Task: estimate the GGA-PBEsol result for the (110) surface plane of tetragonal AlPd₂ (space group I4/mmm) (14.5 Å thick film).
Answer: work function 4.79 eV

Q: What does GGA-PBEsol give for the (0001) surface plane of rhombohedral Ir₂Sc₄Si (space group R-3m) (14.6 Å thick film)?
A: The work function is 2.67 eV.

Task: estimate the HSE result for a neutral lanthanum vacancy in a sheet of TlLaI (cell size N_atoms = 24) (remark: doubtful).
Answer: work function 4.17 eV

Q: What does GGA-PBEsol give for the (10-10) surface plane of trigonal Nb₂HfC₃ (space group P-3m1) (11.0 Å thick film)?
A: The work function is 4.21 eV.

Task: estimate the r²SCAN result for the (110) surface plane of tetragonal GaCo₂Nb₂Sb (space group I-42d) (4.1 Å thick film).
Answer: work function 4.19 eV

Task: estimate the GGA-PBEsol result for the (010) surface plane of orthorhombic NiGe (space group Pnma) (5.1 Å thick film).
Answer: work function 4.57 eV

Q: What does GGA-PBEsol give for the (001) surface plane of orthorhombic RhIrTi₂ (space group Cmcm) (4.3 Å thick film)?
A: The work function is 4.38 eV.

Q: What does BLYP give for a (11-20)-cut slab of Cu₃NiCo (approx. thickness 7 Å, Ir instead of the outermost Co)?
A: The work function is 3.95 eV.

Q: What does HSE12s give for the (10-10) surface plane of rhombohedral Al₂Co₃Mo₃ (space group R32) (4.0 Å thick film)?
A: The work function is 4.13 eV.

Q: What does optB88-vdW give for the (001) surface of LaPdSn (space group Pnma) (15.8 Å film)?
A: The work function is 2.79 eV.

Q: What does optB88-vdW give for the (100) surface of Sr2Pt2Al3 (space group C2/m) (14.6 Å film)?
A: The work function is 3.24 eV.

Task: estimate the rVV10 result for a two-dimensional crystal of monoclinic Zr₂HfSe₃Te₃ (space group Cm) (N = 2 layers).
Answer: work function 5.07 eV